We ran r²SCAN on tetragonal HfGeS [I4/mmm] and found that its modulus of rigidity is 79 GPa and its Young's modulus E is 197 GPa.

We ran PBEsol+DMFT at 600 K on orthorhombic KY2NiO5 [Pnma] (double counting: following, kelvin: 600) and found that its magnetic-ion share of the DOS at whichever edge of that gap has the smaller share is 43 %.